DFT results

orthorhombic Sr2OI2 (No. 72) by r2SCAN+rVV10 => hole mass in the heaviest direction 3.89 mₑ, holes' distance to the next band at their edge 0.41 eV, electrons' least distance to the next band, among the states near their edge 1.17 eV, holes' least distance to the next band, among the states near their edge 0.01 eV, distance from the electrons' edge to the other spin's 0.00 eV, distance from the holes' edge to the other spin's 0.00 eV
rhombohedral strontium platinum bromide (SrPtBr6) (No. 166) by r2SCAN+rVV10 => hole mass in the heaviest direction 2.89 mₑ, holes' distance to the next band at their edge 0.42 eV, electrons' least distance to the next band, among the states near their edge 0.00 eV, holes' least distance to the next band, among the states near their edge 0.26 eV, greatest mass of either carrier in any direction 2.89 mₑ, greater of the two carriers' density-of-states masses 1.91 mₑ
orthorhombic lithium indium selenide (LiInSe) (No. 39) by r2SCAN => hole mass in the heaviest direction 0.84 mₑ, holes' distance to the next band at their edge 1.08 eV, electrons' least distance to the next band, among the states near their edge 0.61 eV, holes' least distance to the next band, among the states near their edge 0.88 eV, mean mass of the heavier carrier 0.42 mₑ
CaZnSn2P4 (I-4) by r2SCAN => hole mass in the heaviest direction 1.24 mₑ, holes' distance to the next band at their edge 0.03 eV, electrons' least distance to the next band, among the states near their edge 0.56 eV, holes' least distance to the next band, among the states near their edge 0.00 eV, mean mass of the heavier carrier 1.22 mₑ
åkermanite (dicalcium magnesium disilicate) by r2SCAN => hole mass in the heaviest direction 20.72 mₑ, holes' distance to the next band at their edge 0.05 eV, electrons' least distance to the next band, among the states near their edge 1.42 eV, holes' least distance to the next band, among the states near their edge 0.00 eV, distance from the electrons' edge to the other spin's 0.00 eV, distance from the holes' edge to the other spin's 0.00 eV
monoclinic strontium tin sulfide (SrSnS2) (No. 6) by r2SCAN => hole mass in the heaviest direction 0.15 mₑ, holes' distance to the next band at their edge 2.89 eV, electrons' least distance to the next band, among the states near their edge 0.57 eV, holes' least distance to the next band, among the states near their edge 2.77 eV, mean mass of the heavier carrier in r2SCAN 0.16 mₑ
CrN (P63/mmc) by r2SCAN => hole mass in the heaviest direction 2.87 mₑ, holes' distance to the next band at their edge 0.04 eV, electrons' least distance to the next band, among the states near their edge 0.00 eV, holes' least distance to the next band, among the states near their edge 0.00 eV
ferroelectric LiNbO3 (R3c) by r2SCAN => hole mass in the heaviest direction 5.32 mₑ, holes' distance to the next band at their edge 0.00 eV, electrons' least distance to the next band, among the states near their edge 0.00 eV, holes' least distance to the next band, among the states near their edge 0.00 eV, complexity factor of the electrons 10.9
sulvanite Cu3NbS4 (P-43m) by r2SCAN => hole mass in the heaviest direction 0.98 mₑ, holes' distance to the next band at their edge 0.00 eV, electrons' least distance to the next band, among the states near their edge 0.54 eV, holes' least distance to the next band, among the states near their edge 0.00 eV
InOI (Pmmn) by r2SCAN+rVV10 => hole mass in the heaviest direction 45.2 mₑ, holes' distance to the next band at their edge 0.15 eV, electrons' least distance to the next band, among the states near their edge 2.07 eV, holes' least distance to the next band, among the states near their edge 0.00 eV, mean electron mass within the layers 0.24 mₑ
cubic Cd3SiO5 (tricadmium silicate) (No. 215) by a calculation of effective masses (r2SCAN on HSE06's structure, without spin-orbit coupling) => hole mass in the heaviest direction 1.53 mₑ, holes' distance to the next band at their edge 0.00 eV, holes' least distance to the next band, among the states near their edge 0.00 eV
BaGaSbO (Pmn21) by r2SCAN => hole mass in the heaviest direction 10.76 mₑ, holes' distance to the next band at their edge 0.20 eV, electrons' least distance to the next band, among the states near their edge 0.17 eV, holes' least distance to the next band, among the states near their edge 0.05 eV, distance from the electrons' edge to the other spin's 0.00 eV, distance from the holes' edge to the other spin's 0.00 eV
cubic SiO2 (silica) (No. 227) by r2SCAN => hole mass in the heaviest direction 1.79 mₑ, holes' distance to the next band at their edge 1.01 eV, electrons' least distance to the next band, among the states near their edge 3.54 eV, holes' least distance to the next band, among the states near their edge 0.00 eV
tetragonal silver gold bromide (Ag3AuBr4) (No. 111) by r2SCAN => hole mass in the heaviest direction 1.26 mₑ, holes' distance to the next band at their edge 0.00 eV, electrons' least distance to the next band, among the states near their edge 2.82 eV, holes' least distance to the next band, among the states near their edge 0.00 eV, mean electron mass within the layers in r2SCAN 0.23 mₑ
tetragonal strontium lead selenide (Sr2PbSe3) (No. 139) by r2SCAN+rVV10 => hole mass in the heaviest direction 38.71 mₑ, holes' distance to the next band at their edge 1.07 eV, electrons' least distance to the next band, among the states near their edge 0.95 eV, holes' least distance to the next band, among the states near their edge 1.00 eV, distance from the electrons' edge to the other spin's 0.00 eV, distance from the holes' edge to the other spin's 0.00 eV
tetragonal KBa2SbO (No. 123) by r2SCAN+rVV10 => hole mass in the heaviest direction 0.39 mₑ, holes' distance to the next band at their edge 0.00 eV, electrons' least distance to the next band, among the states near their edge 0.70 eV, holes' least distance to the next band, among the states near their edge 0.00 eV, distance from the electrons' edge to the other spin's 0.00 eV, distance from the holes' edge to the other spin's 0.00 eV
cubic IrSbTe (No. 198) by r2SCAN => hole mass in the heaviest direction 0.33 mₑ, holes' distance to the next band at their edge 0.64 eV, electrons' least distance to the next band, among the states near their edge 0.27 eV, holes' least distance to the next band, among the states near their edge 0.36 eV, complexity factor of the electrons in r2SCAN 0.90
monoclinic bismuth chromium selenide (BiCr3Se6) (No. 12) by r2SCAN+rVV10 => hole mass in the heaviest direction 1.85 mₑ, holes' distance to the next band at their edge 0.60 eV, electrons' least distance to the next band, among the states near their edge 0.30 eV, holes' least distance to the next band, among the states near their edge 0.06 eV
orthorhombic TlOCl (thallium oxychloride) (No. 59) by r2SCAN+rVV10 => hole mass in the heaviest direction 20.47 mₑ, holes' distance to the next band at their edge 0.00 eV, electrons' least distance to the next band, among the states near their edge 2.37 eV, holes' least distance to the next band, among the states near their edge 0.00 eV, mean electron mass within the layers 0.26 mₑ
monoclinic MgSb2O4 (No. 14) by r2SCAN => hole mass in the heaviest direction 4.87 mₑ, holes' distance to the next band at their edge 0.25 eV, electrons' least distance to the next band, among the states near their edge 0.65 eV, holes' least distance to the next band, among the states near their edge 0.09 eV
cubic TlCl (thallium chloride) (No. 225) by r2SCAN => hole mass in the heaviest direction 0.512 mₑ, holes' distance to the next band at their edge 1.80 eV, mean mass of the heavier carrier 0.51 mₑ, ratio of the heavier carrier's mean mass to the lighter one's 1.39 [measured: TlCl (phase not stated): hole mass = 0.98 m_e (transverse, polaron mass, 100 ellipsoid, at 5 K or lower, cyclotron resonance)]
orthorhombic Cu3PS4 (copper thiophosphate) (No. 31) by r2SCAN+rVV10 => hole mass in the heaviest direction 1.36 mₑ, holes' distance to the next band at their edge 0.43 eV, electrons' least distance to the next band, among the states near their edge 0.00 eV, holes' least distance to the next band, among the states near their edge 0.01 eV, mean mass of the heavier carrier 1.02 mₑ
orthorhombic MgSnN2 (magnesium tin nitride) (No. 33) by r2SCAN+rVV10 => hole mass in the heaviest direction 2.94 mₑ, holes' distance to the next band at their edge 0.10 eV, electrons' least distance to the next band, among the states near their edge 2.47 eV, holes' least distance to the next band, among the states near their edge 0.02 eV
half-Heusler HfPtSn by r2SCAN+rVV10 => hole mass in the heaviest direction 0.639 mₑ, holes' distance to the next band at their edge 0.00 eV, limited density-of-states mass of the electrons 1.75 mₑ
orthorhombic AgBiSCl2 (No. 63) by r2SCAN => hole mass in the heaviest direction 3.418 mₑ, holes' distance to the next band at their edge 0.46 eV, greatest mass of either carrier in any direction 4.30 mₑ, greater of the two carriers' density-of-states masses 1.60 mₑ
hexagonal sodium tin phosphide (NaSnP) (No. 186) by r2SCAN => hole mass in the heaviest direction 3.73 mₑ, holes' distance to the next band at their edge 0.93 eV, complexity factor of the holes 13.3
orthorhombic Cs2ZrO3 (cesium zirconate) (No. 63) by r2SCAN+rVV10 => hole mass in the heaviest direction 10.35 mₑ, holes' distance to the next band at their edge 0.10 eV, electrons' least distance to the next band, among the states near their edge 0.53 eV, holes' least distance to the next band, among the states near their edge 0.00 eV, distance from the electrons' edge to the other spin's 0.00 eV, distance from the holes' edge to the other spin's 0.00 eV
tetragonal Ba2Mn2SbPF2 (No. 99) by r2SCAN (remark: or more) => hole mass in the heaviest direction 50 mₑ
thallium indium disulfide-III (No. 194) by r2SCAN+rVV10 => hole mass in the heaviest direction 2.22 mₑ, holes' distance to the next band at their edge 1.05 eV, electrons' least distance to the next band, among the states near their edge 1.06 eV, holes' least distance to the next band, among the states near their edge 0.81 eV, limited density-of-states mass of the electrons 0.49 mₑ
tetragonal nickel scandium ruthenium telluride (NiSc2RuTe2) (No. 122) by r2SCAN+rVV10 => hole mass in the heaviest direction 0.48 mₑ, holes' distance to the next band at their edge 0.11 eV, electrons' least distance to the next band, among the states near their edge 0.00 eV, holes' least distance to the next band, among the states near their edge 0.04 eV, complexity factor of the electrons 1.9
α-tin monosulfide by r2SCAN+rVV10 => hole mass in the heaviest direction 3.65 mₑ, holes' distance to the next band at their edge 0.21 eV, electrons' least distance to the next band, among the states near their edge 0.72 eV, holes' least distance to the next band, among the states near their edge 0.00 eV, greatest mass of either carrier in any direction 3.65 mₑ [measured: hole mass = 0.95 m_e (orthorhombic, density-of-states)]
tetragonal Tl2NiSiSe4 (No. 140) by r2SCAN+rVV10 => hole mass in the heaviest direction 1.997 mₑ, holes' distance to the next band at their edge 0.32 eV, mean mass of the heavier carrier 0.62 mₑ, contrast between the electrons' and the holes' directions 16.7